Within hybrid DFT (HSE06), LiCu3AlSbO6 (space group C2) is found to have a theoretical bandgap of 2.49 eV.
Within DFT (r2SCAN), the (0001) Ca2Ta4C5 surface (space group P-3m1) is found to have a work function Φ of 3.81 eV.
Within hybrid DFT (HSE06), InSbSe (space group P3m1) is found to have a theoretical bandgap of 0.05 eV.
Within r2SCAN+rVV10, Rh3InBi2 (space group P6/mmm) is found to have a theoretical bandgap of 0.00 eV.
Within r2SCAN+rVV10, CsRhTe2 (space group R-3m) is found to have a formation energy of -0.72 eV/atom.
The (0001) surface of NdAuS2 (space group R-3m) was studied in r2SCAN+rVV10 (remark: 4f levels left out), where its ionization potential (IP) equals 5.73 eV.
Within DFT (r2SCAN), TiMoAl2Si2 (space group F222) is found to have a formation energy of -0.39 eV/atom.
the (110) SrCuAl3 surface (space group I4mm) was studied in DFT (r2SCAN), where its specific surface energy equals 1.08 J m-2.